DFT results

| formula | symmetry | system | functional | remark | result |
|---|---|---|---|---|---|
| GaN capped with Si<sub>3</sub>N<sub>4</sub> on its polar surfaces | - | N atom (bonded to 3 Si at 1.66 to 1.73 Å; 2.3 Å from the defect's centre; 3.9 Å into the amorphous Si3N4 from the interface at the N face (000-1) of GaN) at an N vacancy (charge -1; 4.0 Å into the amorphous Si3N4 from the interface at the N face (000-1) of GaN) in a stack | PBEsol ΔSCF on HSE06 geometries | atoms' shifts narrowly missed their lab check; one small model of the interface; a bond of the stack has broken | XPS binding-energy shift of N 1s from the same atom's defect-free value -0.54 eV; initial-state contribution to the N 1s core-level shift relative to the same atom without the defect -0.41 eV; screening part of the defect-induced N 1s core-level shift (same atom, with vs. without the defect) -0.13 eV |
| gas-phase dissociation PhNMe2⁺ → Ph + NMe2⁺ (rearranged) | - | parent molecule: N,N-dimethylaniline | ωB97M-V//ωB97X-D3(BJ) | not checked against measurements | 0 K dissociation energy 2.64 eV |
| six-coordinate site of α-AlF<sub>3</sub>(01-12) | - | reaction Al* + F* + Hacac(g) → Al(acac)* + HF(g) at a top Al atom (originally bonded to 6 F), lateral cell area of 1.92 nm² | r2SCAN+rVV10 | not checked against measurements | reaction energy of ligand uptake -1.25 eV |
| orthorhombic TiSi | #62 | interstitial cadmium (Cd<sub>i</sub>) diffusion, axes b < c < a | RPBE on r2SCAN geometries | not checked against measurements | 3D migration barrier 2.18 eV; transition-state solution energy of Cd, highest saddle, vs. elemental bulk Cd 7.75 eV; energy of the true interstitial relative to the lowest-energy configuration, in which it occupies a host site 1.06 eV; interstitial migration energy E<sub>m</sub> along a path that never takes a substitutional site 1.23 eV |
| single Pb atom adsorbed on Cu(110) | - | - | r2SCAN+rVV10 | - | minimum adatom–Cu distance in the ground-state adsorption geometry 2.72 Å; vertical distance above the outermost atom of the clean surface, at the minimum-energy site 1.58 Å; Bader charge at the lowest-energy site 0.23 e; adatom local spin magnetic moment, magnitude, by Hirshfeld analysis at the energetically most favorable site 0.00 μB |
| beta-Ga<sub>2</sub>O<sub>3</sub> | - | substitutional iron impurity at the gallium site neighboring a substitutional zinc impurity at the gallium site, charge 0, spin 2, on the Ga site with 4 O at a mean 1.84 Å and the Ga site with 6 O at a mean 2.00 Å, about C1 symmetry, nucleus: O with 3 Ga at 1.86 to 2.06 Å and 1 Fe at 2.13 Å, 2.13 Å from the atom with the most spin | hybrid DFT (HSE06) | - | principal component of A(¹⁷O) with the smallest absolute value -7.39 MHz; ¹⁷O HFC principal value A<sub>ii</sub> (second largest in magnitude) -8.00 MHz; ¹⁷O HFC principal value A<sub>ii</sub> (greatest in magnitude) -16.7 MHz; core-polarization contribution to the ¹⁷O isotropic hyperfine coupling constant 1.97 MHz |
| amorphous In-Ga-Zn oxide (In:Ga:Zn = 2:1:3) | - | In atom (bonded to 5 O and 1 H; to 6 O without the defect; 2.03 Å from the defect) at an O vacancy holding two H (charge +2; as one H on metal and a hydroxyl; the missing O was bonded to 3 In and 1 Zn; nearest metals In at 2.1 Å, In at 2.1 Å, Zn at 2.5 Å, In at 2.6 Å and Zn at 3.2 Å) | DFT (r2SCAN) | not checked against measurements; a learned potential made the glass; without the cell's charged background, about 0.2 eV higher per unit of positive charge; with the core hole its sign may differ | initial-state ΔBE(In 1s) vs. the In mean in the defect-free film 0.35 eV; In 1s binding energy shift without final-state effects, relative to the same atom in the absence of the defect 0.22 eV |
| freestanding Hf<sub>0.5</sub>Zr<sub>0.5</sub>O<sub>2</sub> membrane with (112) faces and 8 cation layers, derived from the tetragonal P42/nmc polymorph | - | indexed using lattice parameters 3.6, 3.6 and 5.2 Å, alternating planes of hafnium and zirconium, uptake of 5 H<sub>2</sub>O per 37 Å² cell on each face | r2SCAN on r2SCAN+rVV10 geometries | not checked against measurements; it may have no barrier to the lower form; some molecules are loosely bound and turn easily; sensitive to the arrangement of H; only metastable | abs. face-to-face vacuum-level offset 0.45 eV |
| rock-salt MgO with 1 B for Mg and 1 Li for Mg in 16 formula units | - | lowest arrangement found, stress-free, space group Cm, pseudocubic axes a ≤ b ≤ c, single domain at 0 K and fixed strain | r2SCAN+rVV10 with PBEsol's Born charges and ε∞ | not checked against measurements; r2SCAN+rVV10 misses the rise in permittivity seen in real (Be,Mg)O films | c-axis relative permittivity between −1 and +1 MV/cm 10.0; P<sub>ind</sub> along c (E = 1 MV/cm) 0.80 μC/cm²; stored energy density at 1 MV/cm along the c axis 0.40 J/cm³ |
| reaction Ru(CH2CHCHCH2)(PhEt)* → Ru(CH2CHCHCH)(PhEt)* + H* on Ru(10-11) | - | PhEt: ethylbenzene | rev-vdW-DF2 | this method missed its lab check; an adsorbate's ring lies on the surface, and has nearly left its metal | energy barrier for the surface reaction from the adsorbed initial state 0.34 eV |
| amorphous In-Ga-Zn oxide (In:Ga:Zn = 4:1:1) | - | In atom (bonded to 5 O; to 6 O without the defect; 2.27 Å from the defect) at an O vacancy (charge 0; the missing O was bonded to 4 In; nearest metals In at 1.9 Å, In at 2.2 Å, In at 2.3 Å, In at 2.7 Å and In at 3.9 Å) | DFT (r2SCAN) | not checked against measurements; a learned potential made the glass; with the core hole its sign may differ | initial-state ΔBE(In 1s) vs. the In mean in the defect-free film 0.32 eV; In 1s binding energy shift without final-state effects, relative to the same atom in the absence of the defect 0.46 eV |
| diffusion of the pair of substitutional S and a vacancy on Si sites along the Σ11 (113)[1-10] symmetric tilt grain boundary in fluorite NiSi2 | - | - | RPBE | not checked against measurements | ΔE<sub>seg</sub> (reference: same defect in bulk NiSi<sub>2</sub>, negative = segregation favored) -1.33 eV |
| single Zr atom adsorbed at an A-type, square-microfaceted step of Os(0001) | - | - | RPBE | the same calculation in r2SCAN+rVV10 missed its lab check on barriers | terrace hopping barrier, upper terrace 0.367 eV; edge-diffusion activation barrier at the lower step edge (hop mechanism) 0.692 eV; barrier for adatom descent by rolling over the step edge, from the upper-edge site 0.647 eV; Ehrlich–Schwoebel barrier for hopping (step-descent saddle energy minus terrace saddle energy) 0.623 eV; descent saddle-point energy for the exchange mechanism, relative to the upper-edge adsorption site 0.924 eV; Ehrlich–Schwoebel barrier for exchange (step-descent saddle energy minus terrace saddle energy) 0.901 eV |
| amorphous 1:4:1 indium-gallium-zinc oxide | - | O atom (of a hydroxyl; neighbours Ga at 1.97 Å (which has 4 O), Ga at 1.97 Å (5 O); H at 0.983 Å; 0.98 Å from the defect) at interstitial H (charge +1; as a hydroxyl; nearest metals Ga at 2.4 Å, Ga at 2.4 Å, Ga at 2.7 Å, In at 3.1 Å and Ga at 3.1 Å) | r2SCAN with a full core hole | such values missed their lab check; a learned potential made the glass | E<sub>onset</sub>(with defect) − E<sub>onset</sub>(without defect) for the same atom's O K-edge absorption 1.96 eV; ΔE<sub>centroid</sub> (O K-edge XAS, relative to the same atom without the defect) 0.94 eV |
| NH<sub>2</sub>O⁻-induced splitting of Ge(SiH<sub>3</sub>)<sub>3</sub>-SiH<sub>3</sub> (SiGe model cluster) at its Ge–Si bond under aqueous conditions | - | 3 added explicit waters, c(etchant) = 1 mol/L, direct no-adduct path instead of the lowest path located | r2SCAN-D4/SMD//B3LYP-D4 | this method missed its lab check; ωB97M-V's barriers for Ge and SiGe are far above those from measured etch rates | Gibbs energy of activation at 25 °C taken as the largest increase from the reactants or any preceding minimum 146.6 kJ/mol |
| amorphous ternary oxide containing indium and zinc in a mole ratio of 5 to 1 | - | O atom (bonded to 4 In; 3.89 Å from the defect) at an O vacancy holding two H (charge 0; as two H on metals; the missing O was bonded to 3 In; nearest metals In at 1.8 Å, In at 2.3 Å, In at 2.4 Å, In at 3.1 Å and In at 3.3 Å) | DFT (r2SCAN) | such values missed their lab check; a learned potential made the glass | C_Q(¹⁷O) 2.44 MHz; electric-field-gradient (EFG) asymmetry η 0.64 |
| gaseous GaCl2(hmds) | - | name: (bis(trimethylsilyl)amido)dichlorogallium | ωB97M-V without VV10//ωB97X-D3(BJ) | not checked against measurements | mean static electronic polarizability volume α′ 26.9 Å3 |
| hydrolysis of the Si–C bond of Si(OH)<sub>3</sub>-CH<sub>3</sub> (a low-k organosilicate cluster model) in aqueous solution | - | 4 further explicit waters, in pure water, an alternative to the lowest path found, dissociative path | LC-ωPBE-D3(BJ)/SMD//B3LYP-D4 | this method missed its lab check; rough, as a constrained structure stands in for a saddle | Gibbs energy of activation at 25 °C taken as the largest increase from the reactants or any preceding minimum 208.2 kJ/mol |
| amorphous Ga-Zn oxide (Ga:Zn = 5:1) | - | O atom (bonded to 3 Ga at 1.82 to 1.99 Å), defect-free, quenched sample 8 | DFT (r2SCAN) | such values missed their lab check; a learned potential made the glass | C_Q(¹⁷O) 5.97 MHz; electric-field-gradient (EFG) asymmetry η 0.11 |
| RhAl(110) slab with one Pd atom substituted at the Rh site 4.3 Å below its Al/Rh-terminated surface | - | - | rev-vdW-DF2 | this method missed its lab check on pure metals | reaction energy ΔE for host + Pd(s) → Pd-substituted host + Rh(s) 0.55 eV |
| polar orthorhombic (Pca21) ZrO<sub>2</sub> with Tb on 6.25% of the cation sites and compensating vacancies on 1.56% of the O sites | - | zero stress, single Zr<sub>30</sub>Tb<sub>2</sub>O<sub>63</sub> SQS, homogeneous polarization switching via Pbcm, O ions crossing the cation planes | DFT-PBEsol | not checked against measurements | switching barrier E<sub>b</sub> 146.3 meV per formula unit; energy of the polarization-reversed state with respect to the starting state, for a fixed dopant arrangement 13.6 meV per formula unit; P<sub>s</sub> = ΔP/2 along the c axis 67.2 μC/cm² |
| the reaction Ni(CO)3* → Ni(CO)2* + CO* on Al-terminated Ni2Al3(10-11) | - | - | harmonic transition-state theory on rev-vdW-DF2 | this method missed its lab check on barriers | log10(k<sub>rev</sub>/s⁻¹) at 300 °C, per site at unit coverages 4.4 |
| reaction CN* → C* + N* on Al/Cu-terminated η2-CuAl(001) (axes b < c < a) | - | - | harmonic transition-state theory on r2SCAN+rVV10//rev-vdW-DF2 | the same calculation in rev-vdW-DF2 missed its lab check on barriers | log10 of the forward rate constant in s⁻¹ at 200 °C -19.1; log10 of the forward rate constant in s⁻¹ at 300 °C -13.6; log10 of the forward rate constant in s⁻¹ at 400 °C -9.7; log10(k<sub>rev</sub>/s⁻¹) at 300 °C, per site at unit coverages -4.7 |
| F-43m AlP with [S_P] = 1.5×10²¹ cm⁻³ (6.25% of P sites) | - | neutral dopants in a periodic supercell, undoped r2SCAN lattice parameters, without SOC | LAK on r2SCAN geometries | not checked against measurements | Fermi energy above the conduction band edge for jellium doping of the pure host to the same electron density 0.479 eV |